At the optB88-vdW//rev-vdW-DF2 level, the MoSi$_2$(10-11) surface reaction SiBr$_2$I* → SiBr$_2$* + I* (hexagonal crystal structure, Si-terminated slab) (remark: not checked against measurements; the surface itself rearranges) shows a surface reaction energy ΔE, each adsorbate in its own cell of -0.81 eV.
At the r2SCAN+rVV10 level, the reaction C6H13S* → C6H12 + SH* at a full inhibitor layer of hexanethiol (bound by HexSH → C6H13S* + ½ H2; 6.1 per nm²) on clean W(110) surface (surface cell area 1.48 nm²) (remark: this method missed its lab check on layers' densities and losses; the product isn't quite the equation's; the reference surface relaxed to a lower form) shows a reaction energy to the adsorbed products of 1.55 eV.
According to r2SCAN+rVV10, the etch step (*Si)2SiBr2 + Br2(g) → (*Si)SiBr3 + *SiBr (Br2 breaking the Si-Si back bond; once the site has reacted with 1 HBr) on Si(111), with one H on each top Si atom (1.15 nm² cell) (remark: not checked against measurements; a ligand bridges two atoms, which the equation doesn't show; other bonds change too) has a product energy with respect to the separated reactants of 0.12 eV.
According to rev-vdW-DF2, the reaction Al(CH3)I2* → AlI2* + CH3* on Al-terminated θ-CuAl2(001) (remark: this method puts whole depositions too far uphill) has a surface reaction energy ΔE, each adsorbate in its own cell of 0.13 eV.
According to RPBE//rev-vdW-DF2, H loss from cyclo[C(CH$_3$)CH$_2$CH$_2$CHCHCH]* to the surface, giving cyclo[C(CH$_3$)CH$_2$CHCHCHCH]* + H*, on Mo(110) (remark: not checked against measurements) has a surface reaction energy ΔE, each adsorbate in its own cell of -0.44 eV.
According to rev-vdW-DF2, the surface reaction N$_2$H$_4$* → NH$_2$NH* + H* over Rh(111) in the presence of 1.9 adsorbed acac groups per nm² (1.57 nm² cell, acac: acetylacetonate) (remark: not checked against measurements) has a surface reaction energy ΔE, each adsorbate in its own cell of 0.15 eV.
According to optB88-vdW//rev-vdW-DF2, the reaction Ta(N(CH3)2)(NH)* + H* → Ta(NH)* + HN(CH3)2* on N-terminated ε-TaN(10-11) (remark: this method puts whole depositions too far uphill) has a surface reaction energy ΔE, each adsorbate in its own cell of 1.03 eV.
At the r2SCAN+rVV10//rev-vdW-DF2 level, the bimolecular surface step on Al/Co-terminated CoAl(110) that takes Co(tmeda)Cl$_2$* + AlH$_2$* to Co(tmeda)Cl* + AlH$_2$Cl* (tmeda: tetramethylethylenediamine) (remark: this method puts whole depositions too far uphill; the energy of spin polarization is rev-vdW-DF2's; the slab's lower magnetic state isn't used) shows a surface reaction energy ΔE, each adsorbate in its own cell of -1.67 eV.
According to rev-vdW-DF2, the reaction Ir(EtCp)* + H* → Ir* + EtCpH* on Ir(111) (EtCpH: 1-ethylcyclopentadiene) (remark: this method puts whole depositions too far uphill) has a surface reaction energy ΔE, each adsorbate in its own cell of 1.07 eV.
At the RPBE//rev-vdW-DF2 level, H$_2$O(ads) → OH(ads) + H(ads) on Ru(0001) at an O precoverage of 11.8 nm⁻² (supercell area of 1.02 nm²) (remark: not checked against measurements; the layer rearranges into a higher form than its reference, and a lower one may exist) shows a surface reaction energy ΔE, each adsorbate in its own cell of 1.10 eV.
At the optB88-vdW//rev-vdW-DF2 level, the reaction HCl* + O* → OH* + Cl* on Ru/Si-terminated CsCl-type RuSi(110) (remark: not checked against measurements) shows a surface reaction energy ΔE, each adsorbate in its own cell of -0.79 eV.
According to rev-vdW-DF2, the reaction CH3C(CH2)NH* → CH3C(CH2)N* + H* on Cu(111) (remark: not checked against measurements) has a surface reaction energy ΔE, each adsorbate in its own cell of 0.56 eV.
According to r2SCAN+rVV10//rev-vdW-DF2, the reaction CH2NC* → CH2* + CN* on Ni/Si-terminated NiSi(010) (axes b < a < c) (remark: not checked against measurements) has a surface reaction energy ΔE, each adsorbate in its own cell of -0.58 eV.
At the RPBE//rev-vdW-DF2 level, the reaction TiCp(NH)* → Ti(NH)* + (Cp)* on N/Ti-terminated TiN(100) (remark: this method puts whole depositions too far uphill) shows a surface reaction energy ΔE, each adsorbate in its own cell of 2.28 eV.
At the optB88-vdW//rev-vdW-DF2 level, the reaction Ni(EtCp)2* → Ni(cyclo[C(CHCH3)CHCHCHCH])(EtCp)* + H* on Ni-terminated δ-Ni2Si(100) (axes b < a < c) (remark: this method puts whole depositions too far uphill) shows a surface reaction energy ΔE, each adsorbate in its own cell of -2.10 eV.
At the optB88-vdW//rev-vdW-DF2 level, the reaction MoI4* + SiI3* → MoI3* + SiI4* on Si-terminated Mo5Si3(110) (remark: this method puts whole depositions too far uphill) shows a surface reaction energy ΔE, each adsorbate in its own cell of -1.93 eV.